Calculations on LiHSO$_4$ (lithium hydrogen sulfate) [P2$_1$/c] with r2SCAN+rVV10 yield a Pugh's ratio B/G of 2.03, a longitudinal sound velocity of 4.25 km s⁻¹, a S-wave velocity V$_S$ of 2.31 km s⁻¹, a Debye-averaged speed of sound of 2.58 km s⁻¹, a Debye temperature T$_D$ of 347 K and a minimum lattice contribution to the thermal conductivity of 1.0 W/(m·K).

With r²SCAN, we obtain for TiFeNiIr [Pmmm] (remark: metallic, and in good metals electrons carry most of the heat) a Pugh's ratio B/G of 2.26, a longitudinal sound velocity of 5.45 km s⁻¹, a S-wave velocity V$_S$ of 2.88 km s⁻¹, a Debye-averaged speed of sound of 3.21 km s⁻¹, a Debye temperature T$_D$ of 408 K and a minimum lattice contribution to the thermal conductivity of 1.1 W/(m·K).

Calculations on Zr$_6$AgIn$_5$ [Cmmm] with r²SCAN (remark: metallic, and in good metals electrons carry most of the heat) yield a Pugh's ratio B/G of 2.18, a longitudinal sound velocity of 4.58 km s⁻¹, a S-wave velocity V$_S$ of 2.44 km s⁻¹, a Debye-averaged speed of sound of 2.73 km s⁻¹, a Debye temperature T$_D$ of 292 K and a minimum lattice contribution to the thermal conductivity of 0.68 W/(m·K).

Calculations on Y$_2$RhIrGa$_2$ [Pmc2$_1$] with r²SCAN (remark: metallic, and in good metals electrons carry most of the heat) yield a Pugh's ratio B/G of 3.00, a longitudinal sound velocity of 4.44 km s⁻¹, a S-wave velocity V$_S$ of 2.13 km s⁻¹, a Debye-averaged speed of sound of 2.40 km s⁻¹, a Debye temperature T$_D$ of 268 K and a minimum lattice contribution to the thermal conductivity of 0.68 W/(m·K).

Calculations on CaIrZn$_4$ [Pmma] with r²SCAN (remark: metallic, and in good metals electrons carry most of the heat) yield a Pugh's ratio B/G of 2.24, a longitudinal sound velocity of 3.81 km s⁻¹, a S-wave velocity V$_S$ of 2.01 km s⁻¹, a Debye-averaged speed of sound of 2.25 km s⁻¹, a Debye temperature T$_D$ of 255 K and a minimum lattice contribution to the thermal conductivity of 0.63 W/(m·K).

With r²SCAN, we obtain for Ba$_2$AgAu$_3$Al$_4$ [P-4m2] (remark: metallic, and in good metals electrons carry most of the heat) a Pugh's ratio B/G of 3.29, a longitudinal sound velocity of 3.53 km s⁻¹, a S-wave velocity V$_S$ of 1.64 km s⁻¹, a Debye-averaged speed of sound of 1.85 km s⁻¹, a Debye temperature T$_D$ of 194 K and a minimum lattice contribution to the thermal conductivity of 0.47 W/(m·K).

With r²SCAN, we obtain for Y$_3$Ga$_5$SnO$_{14}$ [P321] a Pugh's ratio B/G of 4.19, a longitudinal sound velocity of 5.88 km s⁻¹, a S-wave velocity V$_S$ of 2.50 km s⁻¹, a Debye-averaged speed of sound of 2.83 km s⁻¹, a Debye temperature T$_D$ of 365 K and a minimum lattice contribution to the thermal conductivity of 1.1 W/(m·K).

Calculations on ZrNi$_5$Sb [P4/mmm] with r²SCAN (remark: metallic, and in good metals electrons carry most of the heat) yield a Pugh's ratio B/G of 3.47, a longitudinal sound velocity of 5.05 km s⁻¹, a S-wave velocity V$_S$ of 2.31 km s⁻¹, a Debye-averaged speed of sound of 2.60 km s⁻¹, a Debye temperature T$_D$ of 320 K and a minimum lattice contribution to the thermal conductivity of 0.92 W/(m·K).

Calculations on Ru$_2$Rh [Cmcm] with r²SCAN (remark: metallic, and in good metals electrons carry most of the heat) yield a Pugh's ratio B/G of 1.92, a longitudinal sound velocity of 6.59 km s⁻¹, a S-wave velocity V$_S$ of 3.66 km s⁻¹, a Debye-averaged speed of sound of 4.07 km s⁻¹, a Debye temperature T$_D$ of 508 K and a minimum lattice contribution to the thermal conductivity of 1.4 W/(m·K).

With r2SCAN+rVV10, we obtain for Y$_2$ScTe$_3$ [Immm] (remark: metallic, and in good metals electrons carry most of the heat) a Pugh's ratio B/G of 2.37, a longitudinal sound velocity of 4.20 km s⁻¹, a S-wave velocity V$_S$ of 2.18 km s⁻¹, a Debye-averaged speed of sound of 2.44 km s⁻¹, a Debye temperature T$_D$ of 241 K and a minimum lattice contribution to the thermal conductivity of 0.52 W/(m·K).

Calculations on GeSbTe [Pnna] with r2SCAN+rVV10 yield a Pugh's ratio B/G of 1.97, a longitudinal sound velocity of 2.74 km s⁻¹, a S-wave velocity V$_S$ of 1.51 km s⁻¹, a Debye-averaged speed of sound of 1.68 km s⁻¹, a Debye temperature T$_D$ of 157 K and a minimum lattice contribution to the thermal conductivity of 0.31 W/(m·K).

Calculations on C5H10Cl2CuN4 [P-1] with r2SCAN+rVV10 yield a Pugh's ratio B/G of 2.22, a longitudinal sound velocity of 3.44 km s⁻¹, a S-wave velocity V$_S$ of 1.83 km s⁻¹, a Debye-averaged speed of sound of 2.04 km s⁻¹, a Debye temperature T$_D$ of 276 K and a minimum lattice contribution to the thermal conductivity of 0.81 W/(m·K).

With r2SCAN+U+rVV10, we obtain for vivianite-type Co$_3$(PO$_4$)$_2$·8H$_2$O a Pugh's ratio B/G of 1.77, a longitudinal sound velocity of 5.68 km s⁻¹, a S-wave velocity V$_S$ of 3.22 km s⁻¹, a Debye-averaged speed of sound of 3.58 km s⁻¹, a Debye temperature T$_D$ of 536 K and a minimum lattice contribution to the thermal conductivity of 1.7 W/(m·K).

Calculations on Sr2ZnN2 [I4/mmm] with r²SCAN yield a Pugh's ratio B/G of 1.92, a longitudinal sound velocity of 5.12 km s⁻¹, a S-wave velocity V$_S$ of 2.84 km s⁻¹, a Debye-averaged speed of sound of 3.16 km s⁻¹, a Debye temperature T$_D$ of 353 K and a minimum lattice contribution to the thermal conductivity of 0.84 W/(m·K).

Calculations on Cu$_2$CdSnSeS$_3$ [Cm] with r²SCAN yield a Pugh's ratio B/G of 2.80, a longitudinal sound velocity of 4.49 km s⁻¹, a S-wave velocity V$_S$ of 2.21 km s⁻¹, a Debye-averaged speed of sound of 2.48 km s⁻¹, a Debye temperature T$_D$ of 264 K and a minimum lattice contribution to the thermal conductivity of 0.63 W/(m·K).

Calculations on BiSb$_3$Te$_6$ [P2$_1$/m] with r2SCAN+rVV10 yield a Pugh's ratio B/G of 3.29, a longitudinal sound velocity of 2.32 km s⁻¹, a S-wave velocity V$_S$ of 1.08 km s⁻¹, a Debye-averaged speed of sound of 1.22 km s⁻¹, a Debye temperature T$_D$ of 111 K and a minimum lattice contribution to the thermal conductivity of 0.23 W/(m·K).

With r²SCAN, we obtain for MnCo$_2$GaC [P4/mmm] (remark: metallic, and in good metals electrons carry most of the heat) a Pugh's ratio B/G of 1.74, a longitudinal sound velocity of 5.78 km s⁻¹, a S-wave velocity V$_S$ of 3.29 km s⁻¹, a Debye-averaged speed of sound of 3.66 km s⁻¹, a Debye temperature T$_D$ of 489 K and a minimum lattice contribution to the thermal conductivity of 1.4 W/(m·K).

With r2SCAN+rVV10, we obtain for Bi10Se3 [R-3m] (remark: metallic, and in good metals electrons carry most of the heat) a Pugh's ratio B/G of 1.90, a longitudinal sound velocity of 2.64 km s⁻¹, a S-wave velocity V$_S$ of 1.47 km s⁻¹, a Debye-averaged speed of sound of 1.63 km s⁻¹, a Debye temperature T$_D$ of 152 K and a minimum lattice contribution to the thermal conductivity of 0.30 W/(m·K).

Calculations on CaPd2Zn9 [I41/amd] with r²SCAN (remark: metallic, and in good metals electrons carry most of the heat) yield a Pugh's ratio B/G of 4.53, a longitudinal sound velocity of 4.09 km s⁻¹, a S-wave velocity V$_S$ of 1.69 km s⁻¹, a Debye-averaged speed of sound of 1.91 km s⁻¹, a Debye temperature T$_D$ of 227 K and a minimum lattice contribution to the thermal conductivity of 0.66 W/(m·K).

Calculations on CaY$_5$In$_6$ [Immm] with r²SCAN (remark: metallic, and in good metals electrons carry most of the heat) yield a Pugh's ratio B/G of 2.32, a longitudinal sound velocity of 3.87 km s⁻¹, a S-wave velocity V$_S$ of 2.02 km s⁻¹, a Debye-averaged speed of sound of 2.26 km s⁻¹, a Debye temperature T$_D$ of 226 K and a minimum lattice contribution to the thermal conductivity of 0.49 W/(m·K).

Calculations on Ba13Sr3 [Amm2] with r²SCAN (remark: metallic, and in good metals electrons carry most of the heat) yield a Pugh's ratio B/G of 1.48, a longitudinal sound velocity of 2.31 km s⁻¹, a S-wave velocity V$_S$ of 1.38 km s⁻¹, a Debye-averaged speed of sound of 1.53 km s⁻¹, a Debye temperature T$_D$ of 113 K and a minimum lattice contribution to the thermal conductivity of 0.17 W/(m·K).

Calculations on Bi3Al5O12 [Ia-3d] with r²SCAN yield a Pugh's ratio B/G of 1.98, a longitudinal sound velocity of 6.51 km s⁻¹, a S-wave velocity V$_S$ of 3.57 km s⁻¹, a Debye-averaged speed of sound of 3.98 km s⁻¹, a Debye temperature T$_D$ of 525 K and a minimum lattice contribution to the thermal conductivity of 1.5 W/(m·K).

Calculations on Ca$_3$Pd [Cmcm] with r²SCAN (remark: metallic, and in good metals electrons carry most of the heat) yield a Pugh's ratio B/G of 1.97, a longitudinal sound velocity of 3.85 km s⁻¹, a S-wave velocity V$_S$ of 2.12 km s⁻¹, a Debye-averaged speed of sound of 2.36 km s⁻¹, a Debye temperature T$_D$ of 222 K and a minimum lattice contribution to the thermal conductivity of 0.45 W/(m·K).

With r²SCAN, we obtain for Zr$_2$TaRu$_5$Si$_2$ [P4/mbm] (remark: metallic, and in good metals electrons carry most of the heat) a Pugh's ratio B/G of 2.20, a longitudinal sound velocity of 6.16 km s⁻¹, a S-wave velocity V$_S$ of 3.28 km s⁻¹, a Debye-averaged speed of sound of 3.66 km s⁻¹, a Debye temperature T$_D$ of 438 K and a minimum lattice contribution to the thermal conductivity of 1.1 W/(m·K).

Calculations on LaMg$_4$Zn$_8$ [I4/mmm] with r²SCAN (remark: metallic, and in good metals electrons carry most of the heat) yield a Pugh's ratio B/G of 1.40, a longitudinal sound velocity of 4.93 km s⁻¹, a S-wave velocity V$_S$ of 2.98 km s⁻¹, a Debye-averaged speed of sound of 3.30 km s⁻¹, a Debye temperature T$_D$ of 378 K and a minimum lattice contribution to the thermal conductivity of 0.90 W/(m·K).

Calculations on W3O7F [Cmmm] with r2SCAN+U (remark: metallic, and in good metals electrons carry most of the heat) yield a Pugh's ratio B/G of 2.03, a longitudinal sound velocity of 7.07 km s⁻¹, a S-wave velocity V$_S$ of 3.86 km s⁻¹, a Debye-averaged speed of sound of 4.30 km s⁻¹, a Debye temperature T$_D$ of 564 K and a minimum lattice contribution to the thermal conductivity of 1.6 W/(m·K).

Calculations on LaSc$_2$Ga$_3$ [P4/mmm] with r²SCAN (remark: metallic, and in good metals electrons carry most of the heat) yield a Pugh's ratio B/G of 1.91, a longitudinal sound velocity of 4.65 km s⁻¹, a S-wave velocity V$_S$ of 2.58 km s⁻¹, a Debye-averaged speed of sound of 2.88 km s⁻¹, a Debye temperature T$_D$ of 310 K and a minimum lattice contribution to the thermal conductivity of 0.71 W/(m·K).

With r²SCAN, we obtain for Ti$_5$Ru$_4$Cu [P4/mmm] (remark: metallic, and in good metals electrons carry most of the heat) a Pugh's ratio B/G of 2.14, a longitudinal sound velocity of 6.40 km s⁻¹, a S-wave velocity V$_S$ of 3.44 km s⁻¹, a Debye-averaged speed of sound of 3.84 km s⁻¹, a Debye temperature T$_D$ of 470 K and a minimum lattice contribution to the thermal conductivity of 1.2 W/(m·K).

With r2SCAN+rVV10, we obtain for ordered MoSe$_{1.5}$S$_{0.5}$ [P-6m2] a Pugh's ratio B/G of 1.44, a longitudinal sound velocity of 3.96 km s⁻¹, a S-wave velocity V$_S$ of 2.38 km s⁻¹, a Debye-averaged speed of sound of 2.63 km s⁻¹, a Debye temperature T$_D$ of 288 K and a minimum lattice contribution to the thermal conductivity of 0.66 W/(m·K).

With r²SCAN, we obtain for Y$_2$PdSi$_2$ [C2/m] (remark: metallic, and in good metals electrons carry most of the heat) a Pugh's ratio B/G of 1.68, a longitudinal sound velocity of 5.78 km s⁻¹, a S-wave velocity V$_S$ of 3.33 km s⁻¹, a Debye-averaged speed of sound of 3.70 km s⁻¹, a Debye temperature T$_D$ of 405 K and a minimum lattice contribution to the thermal conductivity of 0.94 W/(m·K).

With r²SCAN, we obtain for CuB4O7 [Cmcm] a Pugh's ratio B/G of 1.56, a longitudinal sound velocity of 10.1 km s⁻¹, a S-wave velocity V$_S$ of 5.92 km s⁻¹, a Debye-averaged speed of sound of 6.56 km s⁻¹, a Debye temperature T$_D$ of 1001 K and a minimum lattice contribution to the thermal conductivity of 3.2 W/(m·K).

With r²SCAN, we obtain for Ca$_2$Mg$_3$Rh [R-3m] (remark: metallic, and in good metals electrons carry most of the heat) a Pugh's ratio B/G of 1.87, a longitudinal sound velocity of 5.14 km s⁻¹, a S-wave velocity V$_S$ of 2.87 km s⁻¹, a Debye-averaged speed of sound of 3.20 km s⁻¹, a Debye temperature T$_D$ of 331 K and a minimum lattice contribution to the thermal conductivity of 0.73 W/(m·K).